Simulation summary

Q: What does r2SCAN give for beta-TeO3 (-1.5% biaxial strain in the (11-20) plane) (remark: without LO-TO splitting)?
A: The top optical phonon is 865 cm-1.